Compound	Space group	System	experiment	Functional	Remark	Result
Mo2Si	I4/mcm	-	-	hybrid DFT (HSE06)	-	lowest Γ-point phonon frequency excluding acoustic modes (imaginary reported as negative) 131.0 1/cm
ordered AlP0.2As0.8	R3m, No. 160	-	-	DFT (r2SCAN)	-	directional harmonic mean hole mass ⟨1/mh*⟩⁻¹ 0.293 m₀
ordered AlP0.75As0.25	I-42m, No. 121	uniaxially strained by +2.4% along [001]	-	SCAN	-	calculated Eg^dir 1.936 eV
Hf2WIn	P4/mmm, No. 123	-	-	vdW-DF3-opt2	-	atomic volume 19.7 Å³ per atom
Ba2LaS3	P-3m1, No. 164	-	-	hybrid DFT (HSE06)	-	atomic volume 29.7 Å³ per atom
Ca6PtAg	Amm2, No. 38	-	-	DFT-PBEsol	-	average DOS within approximately ±0.2 eV of the Fermi level 0.790 states/eV per atom; Voigt–Reuss–Hill shear modulus 12.66 GPa; modulus of elasticity (Hill average) 32.86 GPa; ν (Hill average) 0.298; longitudinal wave speed cL in a polycrystal 3.480 km s⁻¹; shear sound speed (polycrystalline) 1.866 km s⁻¹
HfTaPd10	C2/m, No. 12	-	-	TM	-	calculated energy band gap 0.00 eV
calcium chromate	I41/amd, No. 141	-	a = 7.265 Å (tetragonal), density = 3.14 g/cm³ (chromatite)	DFT (r2SCAN)	-	unit cell dimension a 7.260 angstrom; cell parameter along the c axis 6.279 angstrom; mass density 3.133 g/cm^3; average nearest-neighbor distance ⟨dNN⟩ 1.776 angstrom; mean nearest-neighbour (NN) distance of chromium for a coordination number of 4 1.654 angstrom
L12 FePt3	Pm-3m	-	ordered moment = 3.3 μB (Cu3Au type, for Fe, 0 K, saturation moment)	AM05	not the ground state	average DOS within approximately ±0.2 eV of the Fermi level 1.227 states/eV per atom; average band velocity magnitude at EF 2.934 10⁵ m/s; electron spin polarization in an energy window around EF -44.45 %; largest local magnetic moment (spin contribution) 3.228 Bohr magnetons
CdBi2Te2Se2	C2	-	-	DFT (r2SCAN)	-	formation enthalpy -0.28 eV atom⁻¹
Ga2Al2N3P	P3m1	+1.6% biaxial strain in the (0001) plane	-	DFT (LDA)	-	atomic volume 12.8 Å³ per atom
ordered BaSe0.8Te0.2	Immm, No. 71	lattice fixed to that of Pb5Se4Te	-	rev-vdW-DF2	-	calculated energy band gap 1.27 eV
LuSb2O4Cl	P4/mmm, No. 123	-	-	MACE-MPA-0 (machine-learned potential)	-	atomic volume 15.2 Å³ per atom
Nb2PtAl3	Cmmm, No. 65	biaxial ε∥ = +1%, (001) plane	-	DFT (r2SCAN)	-	average DOS within approximately ±0.2 eV of the Fermi level 0.372 states/eV per atom; energy relative to the unstrained structure 2.478 meV atom⁻¹; average of the two in-plane principal stresses (tension taken as positive) 2.193 GPa
ordered Hg0.5Cd0.5Se0.75Te0.25	Pm, No. 6	biaxial ε∥ = -0.75%, (100) plane	-	DFT-PBEsol	-	lowest Γ-point phonon frequency excluding acoustic modes (imaginary reported as negative) 20.15 1/cm
HfNbC	R3m, No. 160	lattice fixed to that of TiNbC	-	DFT-PBEsol	-	average DOS within approximately ±0.2 eV of the Fermi level 0.625 states/eV per atom; average band velocity magnitude at EF 3.988 10⁵ m/s; isotropically averaged Drude plasma energy 4.984 eV; ħω_p,ab 4.817 eV; Drude plasma energy ħω_p along the c axis 5.303 eV; ρ × λ (directional average) 9.898 10⁻¹⁶ Ω m²
Hf2SiN4	P-3m1	-	-	hybrid DFT (HSE06)	-	calculated Eg^dir 0.314 eV
ScHfTaO6	P42nm, No. 102	ε = +4.5% along [100], all other strain components zero	-	DFT-PBEsol	-	static dielectric constant ε0 43.6
Ba2Cd2P2O	I4/mmm, No. 139	lattice fixed to that of Ba2Sr2P2O	-	DFT-PBEsol	-	lowest Γ-point phonon frequency excluding acoustic modes (imaginary reported as negative) -60.99 1/cm
AuSb	Cmcm, No. 63	-	-	hybrid DFT (HSE06)	doubtful: it relaxed to a cell whose proportions differ from the given one's by over 8%	average DOS within approximately ±0.2 eV of the Fermi level 0.291 states/eV per atom; average band velocity magnitude at EF 8.054 10⁵ m/s
Cs2LiAlCl6	Fm-3m, No. 225	-	-	PET-OMAD-S (machine-learned potential)	-	longitudinal wave speed cL in a polycrystal 3.410 km s⁻¹; shear sound speed (polycrystalline) 1.883 km s⁻¹; elastic-constant Debye temperature TD 214.2 K
CoNiGeSi3	R3m	+1.6% uniaxial strain along [0001], other dimensions held	-	DFT-PBEsol	without LO-TO splitting	maximum zone-center phonon frequency (no LO-TO splitting) 357 1/cm
TaTi3CN	Cm, No. 8	-	-	HSEsol+SOC	-	calculated energy band gap 0.00 eV
Cs2SrF4	I4/mmm, No. 139	pressure: 1 GPa	-	DFT-PBEsol	-	calculated Eg^dir 5.877 eV